According to PBE+D3, A15 V3Ga (Pm-3n) has a magnetic moment of 0.12 μB per atom. At the DFT-PBEsol level, beta-tungsten oxide (W10O29) shows a magnetic moment of 0.00 μB per atom.